DFT results

With HSE, we obtain for the I<sub>Tl</sub><sup>×</sup> defect in a sheet of LaTlI (24-atom supercell) (remark: doubtful) a WF of 3.99 eV.

Calculations on the Na<sub>Ge</sub> defect in A15 V<sub>3</sub>Ge (1/8 substitution) with MACE-MPA-0 (machine-learned potential) yield a substitutional energy of 5.01 eV.